When Na₂Se₅ (C2/m) is calculated with DFT (PBEsol) (remark: doubtful: the gap is so narrow that the bands may be crossed or inverted), the theoretical min. direct gap is 0.486 eV.
We ran evGW@r2SCAN on Cs₃NbO₈ (I4̄2m) (on the lattice of Rb3NbO8) and found that its theoretical min. direct gap is 6.899 eV.
When Li₅PS (P4/mmm) is calculated with PBEsol+D3(BJ), the theoretical min. direct gap is 2.106 eV.
When Mg₂Zn₆SeSTe₆ (Cm) is calculated with GW (G0W0 from HSE06), the theoretical min. direct gap is 2.673 eV.
We ran DFT (PBEsol) on Ga₃Al₃P₄As₂ (P3m1) and found that its theoretical min. direct gap is 1.448 eV.
When SnSSe (P63mc) (+2% biaxial strain in the (0001) plane) is calculated with rev-vdW-DF2, the theoretical min. direct gap is 0.684 eV.
We ran DFT-LDA on C7H4Br2Se (P21/m) and found that its theoretical min. direct gap is 0.866 eV.
When BaSrZr₂O₆ (R3m) (at 20 GPa) is calculated with HSE06 hybrid DFT (remark: doubtful: the cell's symmetry or starting geometry may have kept it from a lower structure), the theoretical min. direct gap is 5.048 eV.